First-principles data

With HSE06, we obtain for CaP3 (#12) an average Ca-site bond length (10 nearest neighbors) of 3.167 Å.